DFT results

| Formula | Case | Functional | Remark | Result |
|---|---|---|---|---|
| the reaction Mo(NH2)Cp2* → Mo(NH2)(Cp)* + (Cp)* on Mo/N-terminated β-Mo2N(001) | - | harmonic transition-state theory on rev-vdW-DF2 | this method missed its lab check on barriers; an adsorbate's ring lies on the surface, and has nearly left its metal | log10 of the forward rate constant in s⁻¹ (200 °C) 5.4; log10 of the forward rate constant in s⁻¹ (300 °C) 6.7; log10 of the forward rate constant in s⁻¹ (400 °C) 7.6 |
| SiH<sub>4</sub> adsorbed on Si-terminated NiSi<sub>2</sub>(111) precovered with 13.0 Ni per nm² | surface cell area 1.15 nm² | optB88-vdW//rev-vdW-DF2 | the same calculation in rev-vdW-DF2 missed its lab check on clean surfaces | adsorption energy (negative if bound) -1.33 eV |
| RuCl4 + CH3 → RuCl3 + CH3Cl (abstraction, gas phase) | - | r2SCAN-D4//ωB97X-D3(BJ) | the same calculation in ωB97M-V missed its lab check on activation energies; a ground state's spin is unsure | activation enthalpy at 298 K (from separated reactants, doublet path) -42.4 kJ/mol |
| amorphous Si3N4 with 4.3 F and 4.3 NH per nm² | etch step (*N)2SiF2 + Cl(g) → (*N)SiClF2 + *N• (Cl• breaking the Si-N back bond, from the Si side; once the site has reacted with 1 HF), at a site where one Si atom starts bonded to F at 1.58, F at 1.58, N at 1.73, N at 1.74 Å, 1.16 nm² cell | RPBE//r2SCAN+rVV10 | not checked against measurements; its edge-sharing tetrahedra may be unusually reactive; one patch of a glass that a learned potential made; one site of one small amorphous model; the product is barely a minimum; the surface is metastable, as it has a lower form; without the halogen atom's spin-orbit coupling | reaction energy (from the separated reactants to the product) 0.27 eV |
| association complex formed by WOF<sub>4</sub> and SiH(CH<sub>3</sub>)<sub>3</sub> in the gas phase before they exchange ligands to yield WH(O)F<sub>3</sub> and SiF(CH<sub>3</sub>)<sub>3</sub> | calculated as a singlet | ωB97M-V//ωB97X-D3(BJ) | not checked against measurements | enthalpy at 298 K relative to the separated reactants -38.1 kJ/mol |
| Si(100)-(2×1), with one Cl on each dimer atom | etch step (*Si)2(*SiCl)SiCl + ClF3(g) → (*Si)2SiClF + *SiCl(ClF2) (ClF3 breaking the Si-Si dimer bond), 1.18 nm² cell | rev-vdW-DF2//r2SCAN+rVV10 | not checked against measurements | adsorption energy before reaction (negative if bound) -0.31 eV; reaction energy (from the separated reactants to the product) -1.43 eV; reaction energy (from the separated reactants to the product, at the best site found) -3.58 eV |
| N-doped monoclinic HfO<sub>2</sub> (P21/c) with N on 3.12% of anion sites and charge-compensating vacancies on 1.56% of O sites | in its most stable orientation for a coherent match to the (001) plane of the polar polymorph under -2% biaxial strain, Hf<sub>32</sub>O<sub>61</sub>N<sub>2</sub> supercell | r2SCAN+rVV10 | not checked against measurements | computed band gap (counting any defect levels) 3.9 eV |
| EtOH adsorbed on zinc-blende ZnS(110), with one H2S for each top Zn, a third of them split into SH and H | coverage 0.82 per nm², intact | r2SCAN+rVV10 | - | shortest hydrogen bond (S-H···O, from the surface's H to the acceptor) 1.73 Å; largest change in O-H bond length on adsorption 0.021 Å; largest change in C-O bond length on adsorption 0.011 Å |